First-principles data

Task: estimate the transition-state theory on optB88-vdW//r2SCAN+rVV10 (no better than guessing on published processes) result for the initial uptake of HfCl4 after the inhibitor ethanol (100 Pa; a full layer wherever it stays) on bare Cu(111) surface against a hydroxylated ZrO₂(1̄11) surface of the monoclinic phase, with 4.5 bridging OH per nm² (precursor at 10 Pa) (remark: r2SCAN+rVV10 missed its lab check on sticking probabilities; first steps on ideal surfaces, not a film's selectivity; the limits are for a further step that takes 1 s or no time; this approach missed its lab check on selectivity; uptake on ZrO2 is rough).
Answer: lower limit of log10 of the uptake rate on Cu(111) over that on ZrO2 (150 °C) -7.8, lower limit of log10 of the uptake rate on Cu(111) over that on ZrO2 (250 °C) -8.7, lower limit of log10 of the uptake rate on Cu(111) over that on ZrO2 (350 °C) -9.2, upper limit of log10 of the uptake rate on Cu(111) over that on ZrO2 (150 °C) 0.3, upper limit of log10 of the uptake rate on Cu(111) over that on ZrO2 (250 °C) 0.9 and upper limit of log10 of the uptake rate on Cu(111) over that on ZrO2 (350 °C) 1.3